[rev-vdW-DF2//r²SCAN+rVV10] hydroxylated anatase TiO2(001) surface with a terminal OH density of 4.7 nm⁻², reaction O-H* + Sn(NMe2)4 → O-Sn(NMe2)3* + HNMe2 (first ligand exchange), 1.28 nm² cell (remark: r2SCAN+rVV10 missed its lab check on barriers; a barrierless path may exist; a higher saddle may lie on the way; other bonds change too; the saddle covers only a later part of the step): overall barrier height, largest energy difference between any state and a later, higher one, counting desorption = 0.34 eV
[r²SCAN+rVV10 on rescaled rev-vdW-DF2 geometries] inward hopping of H at the Cu (100) facet, the most weakly bound atom of an adsorbed layer of 10.2 H atoms/nm² (6 per cell), with the others left on the surface, from its most stable site on the surface to that up to 2.15 Å deep (remark: not checked against measurements; metastable, as a structure with another adatom moved lies lower; a lower minimum on the outer side makes the barrier from there higher; the saddle leads to a state with another adatom moved): overall activation energy (no ZPE) = 0.41 eV
[r²SCAN+rVV10] Ru(10-10) with 1.1 F per nm² on its terrace, etch step *RuO3 + *F → RuO3F(g) (the Ru is an adatom, and takes F from the terrace), 0.92 nm² cell (remark: not checked against measurements; r2SCAN+rVV10's magnetism here may be an artefact; the open-shell product is less sure): maximum energy climb along the path through desorption, from any state to a later one = 7.70 eV
[HSE06-D3(BJ)//r²SCAN+rVV10 with a ωB97M-V cluster correction] (101) face of low cristobalite (SiO2) bearing 4.9 Cl atoms per nm², etch step (*O)3SiCl + HF(g) + H2O(g) → (*O)2SiClF + *OH + H2O(g) (HF breaking the Si-O back bond, with H2O as the proton's relay), 1.63 nm² cell (remark: r2SCAN+rVV10 missed its lab check on barriers; a better way to the gas may need less): overall activation barrier including desorption (largest uphill energy difference from any state to a later one) = 1.32 eV
[HSE06-D3(BJ)//r²SCAN+rVV10] H-terminated Si(100)-(2×1) with one H per dimer atom, reaction Si-H* + Al(OiPr)3 → Si-Al(OiPr)2* + iPrOH (ligand exchange on a hydrogen-ended surface), 1.18 nm² cell (remark: not checked against measurements): largest energy rise from any state to any later state along the reaction coordinate, including product desorption = 1.21 eV
[RPBE//r²SCAN+rVV10] β-ZrF4(100), ligand transfer F* + Al(CH3)3 → CH3* + AlF(CH3)2, which hands CH3 to a top Zr atom (originally bonded to 6 F; already with 1 CH3 in place of as many F), 1.54 nm² cell (remark: r2SCAN+rVV10 missed its lab check on barriers; a lower path may exist; a more strongly bound state lies off this path; the product has a lower form): maximum energy climb along the path through desorption, from any state to a later one = 0.91 eV
[BEEF-vdW on rescaled rev-vdW-DF2 geometries] outward diffusion of N at the W(110) surface, the most weakly bound atom of an adsorbed layer of 10.5 N atoms/nm² (6 per cell), with the others left on the surface, from its most stable site up to 2.15 Å deep to that on the surface (remark: not checked against measurements; the saddle leads to a state with another adatom moved): overall activation energy (no ZPE) = 1.17 eV
[r²SCAN+rVV10] fluorinated monoclinic HfO2(-111), with 18.3 F per nm², ligand transfer F* + Zn(CH3)2 → CH3* + ZnF(CH3), which hands CH3 to a top Hf atom (originally bonded to 5 F and 3 O), 1.31 nm² cell (remark: this method missed its lab check on barriers; a lower path may exist; a more strongly bound state lies off this path; the starting site has a lower form; the surface is metastable, as it has a lower form): maximum energy climb along the path through desorption, from any state to a later one = 1.68 eV
[r²SCAN+rVV10] β-Si3N4(0001) with 6.0 NH2 and 6.0 NH per nm², reaction N-H* + ZrCl4 → N-ZrCl3* + HCl (first ligand exchange), 1.50 nm² cell (remark: this method missed its lab check on barriers; a higher saddle may lie on the way; other bonds change too; the path ends above the lowest product, and the step's own rise may be far lower): overall barrier height, largest energy difference between any state and a later, higher one, counting desorption = 1.32 eV
[HSE06-D3(BJ)//r²SCAN+rVV10] otherwise H-covered Ge(001)-2×1, reaction GeCl3* + H* → GeCl2* + HCl(g) (elimination from an adsorbed fragment; the group's Cl leaves with the other site's H) at neighbouring atoms of two dimers in one row (Ge-GeCl3 and Ge-H), 2.56 nm² cell (remark: not checked against measurements; the path ends above the lowest product, and the step's own rise may be far lower; the path's product lies well above the lowest): overall barrier height, largest energy difference between any state and a later, higher one, counting desorption = 2.37 eV
[RPBE on rescaled rev-vdW-DF2 geometries] inward diffusion of C at the Mo(100) surface, 1.3 C atoms/nm², from its most stable site up to 2.15 Å deep to that 2.15 to 4.3 Å deep (remark: the same calculation in rev-vdW-DF2 missed its lab check): overall activation energy (no ZPE) = 1.98 eV
[rev-vdW-DF2//r²SCAN+rVV10] H-terminated Si(001)-(2×1), reaction GeH3(g) + H* → GeH4(g) (abstraction by a radical) at a surface Ge atom next to Ge, 2.36 nm² cell (remark: r2SCAN+rVV10 missed its lab check on barriers; no saddle was found): largest energy rise from any state to any later state along the reaction coordinate, including product desorption = 0.21 eV
[HSE06-D3(BJ)//r²SCAN+rVV10] CuCl(110) surface, ligand transfer Cl* + BBr3 → Br* + BClBr2, which hands Br to a top Cu atom (originally bonded to 3 Cl), 1.60 nm² cell (remark: r2SCAN+rVV10 missed its lab check on barriers; includes a rearrangement after desorption; the ligand ends on another atom; the whole slab distorted, so it may not be the real surface): maximum energy climb along the path through desorption, from any state to a later one = 0.74 eV
[HSE06-D3(BJ)//r²SCAN+rVV10] OH-functionalized amorphous InGaZnO4 (6.9 groups/nm²), reaction O-H* + Zr(NEtMe)4 → O-Zr(NEtMe)3* + HNEtMe (first ligand exchange), 1.16 nm² cell (remark: r2SCAN+rVV10 missed its lab check on barriers; no saddle was found; one patch of a glass that a learned potential made; the barrier from the intact adsorbed state is unknown; the path is probably at a poor site): largest energy rise from any state to any later state along the reaction coordinate, including product desorption = 0.10 eV
[HSE06-D3(BJ)//r²SCAN+rVV10] surface-fluorinated monoclinic ZrO2(-111) (F coverage: 18.0 atoms/nm²), ligand transfer F* + AlCl3 → Cl* + AlFCl2, which hands Cl to a top Zr atom (originally bonded to 5 F and 3 O), 1.33 nm² cell (remark: r2SCAN+rVV10 missed its lab check on barriers; a higher saddle may lie on the way; a more strongly bound state lies off this path; the starting site has a lower form; the surface is metastable, as it has a lower form): maximum energy climb along the path through desorption, from any state to a later one = 1.68 eV
[RPBE//r²SCAN+rVV10] fluorinated α-Al2O3(0001) with 15.3×10¹⁴ F/cm², ligand transfer F* + SnCl4 → Cl* + SnFCl3, which hands Cl to a top Al atom (originally bonded to 3 O and 3 F), 1.37 nm² cell (remark: r2SCAN+rVV10 missed its lab check on barriers; a lower path may exist; a surface atom is also pulled from its site; the product has a lower form): maximum energy climb along the path through desorption, from any state to a later one = 2.40 eV